According to GW (G₀W₀@PBE), CuSbPCl (P3m1) (remark: doubtful: the step to a band edge, which was taken from another method's bands, may not hold here) has a calculated band gap of 0.66 eV.

According to rev-vdW-DF2, Mg2Sb2O5 (P-3m1) (in the Mn2Sb2O5 lattice) has a mean distance to the nearest neighbour of 2.210 Å and a mean distance from the Mg site to its 6 nearest neighbours of 2.240 Å.